Computed values

With r2SCAN+rVV10 with HSE06 band edges, we obtain for the Bi_Mg defect in ordered Mg0.75Cd0.25Te (space group P-43m) (alloy with ordered site occupancies) a highest stable charge of 1 e and a lowest stable charge of -1 e.
With r2SCAN-D4//ωB97X-D3(BJ), we obtain for the gas-phase dissociation CoCp(CO)(OH2) → Co(CO)(OH2) + Cp (remark: not checked against measurements; a ground state's spin is unsure) a bond dissociation energy at 0 K of 2.94 eV.
Calculations on polar orthorhombic (Pca2_1) HfO2, Al on 3.12% of cation sites, Y on 3.12% of cation sites, compensating O vacancies on 1.56% of O sites (stress-free, Hf30AlYO63 SQS supercell, one configuration) with DFT (r2SCAN) yield a mean static permittivity (at fixed strain) of 21.7, a static permittivity along the long axis a (at fixed strain) of 18.7, a static permittivity along b (at fixed strain) of 23.5 and a static permittivity along the polar axis c (at fixed strain) of 23.0.
Calculations on the band of the antisymmetric Al-N stretch of N bonded to three Al and Hf (the 3rd highest in wavenumber of 3 such; one mode per cell) at the reacting site after the step Hf(NMe2)4 → Hf(NMe2)3* + NMe2* on clean AlN(10-10) slab (in-plane cell area of 0.9 nm²) with DFT (PBEsol) (remark: the product may have lower forms) yield a harmonic wavenumber of 660 cm-1.
With ωB97M-V//ωB97X-D3(BJ), we obtain for the gas-phase conversion of MoCl5 to Mo(PH2)Cl4 via protonolysis by PH3 with release of HCl (remark: this method missed its lab check on activation energies) an activation enthalpy at 298 K (from separated reactants, doublet path) of 55.5 kJ/mol.
With DD-PBE0 on r2SCAN geometries, we obtain for an Li atom dissolved interstitially in amorphous HfAl2O5 (εF = Eg/2, referenced to the VBM) (remark: not checked against measurements; a learned potential made the glass) a most stable charge state of 1 e.
Calculations on a surface Mo atom (bonded to O and 10 Mo, and to N of the adsorbate; 1.1 Å below the adsorbate-free surface's top heavy atom; one of 2 alike) beside reacted Zr(NEtMe)4 (split into C9H24N3Zr (on Mo and O) and C3H8N (on Mo)) on Mo(110)-(2×1) with 0.5 ML of O in threefold hollow sites (coverage 0.55 × 10¹⁴ cm⁻²) with r2SCAN on r2SCAN+rVV10 geometries (remark: other products may be lower) yield a Bader charge of Mo (ground state) of 0.37 e, a Bader charge of Mo (with the core hole, counting its charge) of -0.08 e and a range of the initial-state Mo 3d5/2 shifts over the like atoms (highest less lowest) of 0.15 eV.
With HSE06 on r2SCAN geometries, we obtain for an O atom (bonded to 1 In, 1 Ga and 1 Zn; 2.80 Å from the defect) at an O vacancy with one H 2.6 Å away (charge -1; as H on metal; the missing O was bonded to 1 In, 1 Ga and 1 Zn; the metals nearest to the vacant site are In at 1.5 Å, Ga at 1.6 Å, Ga at 2.6 Å, Ga at 3.5 Å and Ga at 3.6 Å) in a-InGaZnO4 (remark: such values missed their lab check; a learned potential made the glass; the structure isn't a minimum in HSE06; metals trap two of the electrons, and in HSE06 such forms are almost never as stable as charge +1; the sign means little, as η is near 1) a quadrupole coupling C_Q of ¹⁷O of -4.24 MHz.